Task: estimate the HSE06 result for a Si dangling bond (backed by two O and one Si) with added S near the interface of SiO2 on Si(001) (model 2) (0.9 angstroms inside the SiO2 (amorphous) from interface 1) (remark: one site in one model; a nearby site is lower; a lower state of another sort isn't counted; the site was built around H, so may be tight; a lower structure may be missing; the passivant also bonds to other atoms; includes a wider rearrangement of the stack; not checked against measurements).
Answer: energy required to remove the S atom to a free neutral atom at fixed defect charge -1 4.78 eV

Q: What does r2SCAN give for an added S atom at a regular Si-Si bond near the Si4O5N2/Si(001) interface (0.1 angstroms inside the Si4O5N2 (amorphous) from interface 2) (remark: one site in one model; a lower state of another sort isn't counted; the passivant doesn't stay bonded at the defect; includes a wider rearrangement of the stack; not checked against measurements)?
A: The energy required to remove the S atom to a free neutral atom at fixed defect charge 0 is 3.71 eV, the S detachment energy to a free atom (electron chemical potential at the Si valence band top, positive if bound) is 3.71 eV, the binding energy relative to an isolated S atom with the Fermi level at Si midgap (positive = bound) is 3.71 eV and the energy gained on binding a free sulfur atom when the Fermi level lies at the conduction band minimum of silicon is 3.71 eV.

Q: What does HISS give for an O vacancy with added S near the interface of SiO2 on the polar faces of 4H-SiC (0.9 Å into the amorphous SiO2 from interface 1, the Si face, (0001), of 4H-SiC against SiO2) (remark: one site in one model; not checked against measurements)?
A: The energy required to remove the S atom to a free neutral atom at fixed defect charge +1 is 3.39 eV, the energy required to remove the S atom to a free neutral atom at fixed defect charge 0 is 3.57 eV, the S binding energy E_b (vs. free atom, positive = bound, E_F at the 4H-SiC VBM) is 2.23 eV, the E_b vs. free S atom (E_F = E_v + E_g/2 in 4H-SiC, > 0 if bound) is 3.57 eV and the S binding energy relative to the gas-phase atom (positive when bound, electron chemical potential at the 4H-SiC CBM) is 3.57 eV.

Q: What does HSE06 give for a near-interface Si dangling bond (back bonds to two Si, one O) with S added, HfO2/SiO2 on Si(001) (0.6 Å into the silicon from its upper (001) interface with SiO2 (interface 1)) (remark: one site in one model; the site was built around H, so may be tight; a lower structure may be missing; the passivant also bonds to other atoms; a nearby site is lower; a lower state of another sort isn't counted; not checked against measurements)?
A: The energy required to remove the S atom to a free neutral atom at fixed defect charge +1 is 2.71 eV.

Q: What does r2SCAN give for an O vacancy plus S close to the interface between orthorhombic-phase Hf0.5Zr0.5O2(100) and amorphous SiO2 (within orthorhombic-phase Hf0.5Zr0.5O2 at a distance of 0.3 Å from interface 1) (remark: one site in one model; not checked against measurements)?
A: The binding energy (positive if bound) relative to a free S atom (Fermi level at the CBM of orthorhombic Hf0.5Zr0.5O2) is 3.43 eV.

Task: estimate the HISS result for an As dangling bond backed by one each of Al, Ga and In, with an S atom added, near the interface of Al2O3 on As-terminated In0.5Ga0.5As(001) (In0.5Ga0.5As side of interface 2 with Al2O3 (lower In0.5Ga0.5As(001) face, As-terminated), distance 0.8 Å) (remark: one site in one model; the site was built around H, so may be tight; a lower structure may be missing; the passivant also bonds to other atoms; a nearby site is lower; a lower state of another sort isn't counted; not checked against measurements).
Answer: energy required to remove the S atom to a free neutral atom at fixed defect charge -1 3.62 eV and energy cost of removing the bound S as a free atom with E_F at the conduction band edge of In0.5Ga0.5As 3.62 eV

Q: What does HSE06 give for oxygen-vacancy–sulfur complex near the interface of an amorphous HfO2 film on amorphous In2O3 (5.4 angstroms inside the HfO2 (amorphous) from interface 1) (remark: one site in one model; a nearby site is lower; a lower state of another sort isn't counted; a lower structure may be missing; not checked against measurements)?
A: The energy required to remove the S atom to a free neutral atom at fixed defect charge +2 is 2.15 eV.

Task: estimate the HSE06 result for oxygen-vacancy–sulfur complex near the interface of an amorphous Al2O3 film on amorphous InGaZn4O7 (0.2 angstroms inside the Al2O3 (amorphous) from interface 1) (remark: one site in one model; a nearby site is lower; a lower state of another sort isn't counted; a lower structure may be missing; the passivant doesn't stay bonded at the defect; includes a wider rearrangement of the stack; not checked against measurements).
Answer: binding energy with respect to atomic S (positive = exothermic binding) at E_F = E_V of amorphous InGaZn4O7 8.01 eV and binding energy E_b referenced to an isolated S atom, positive for a bound state, for the Fermi level at the middle of the amorphous InGaZn4O7 band gap 3.06 eV